First-principles data

According to HSE, HfTi5Sn4 in P4/m (+1.5% equibiaxial strain in (001)) has a computed energy gap of 0.00 eV.
At the r²SCAN level, InGa6N4As3 in R3m (-0.5% equibiaxial strain in (0001)) shows a computed energy gap of 0.00 eV.
At the GGA-PBEsol level, Ca3Mg3In2Ga in P-62m shows a computed energy gap of 0.00 eV.
At the r²SCAN level, Ti5Cd2 in C2/m (at the lattice parameters of Ti5In2) shows a computed energy gap of 0.00 eV.
At the HSE level, Mg2AlSi2 in Immm (+1.6% uniaxial strain along [010], other dimensions held) shows a computed energy gap of 0.00 eV.
At the r²SCAN+D3(BJ) level, C8H12 in C2/c (under 4 GPa) shows a computed energy gap of 6.30 eV.
At the HSE level, FeIr4 in C2/m (-3% equibiaxial strain in (001)) shows a computed energy gap of 0.00 eV.
According to r²SCAN+D3(BJ), C2Cl2FNS in P212121 (+2.4% equibiaxial strain in (001)) has a computed energy gap of 3.98 eV.
According to GGA-PBEsol, WMoO6 in P3m1 (P3m1 site ordering, fraction of unlike pairs = 67%) has a computed energy gap of 1.67 eV.
At the HSE level, In4AlP3Sb2 in I-4m2 shows a computed energy gap of 0.93 eV.
At the OFR2 level, Li3MgO in Pm-3m shows a computed energy gap of 0.00 eV.
According to GW (G₀W₀@r²SCAN), Pb3Si3N8 in P-6 (+0.8% equibiaxial strain in (0001)) has a computed energy gap of 1.01 eV.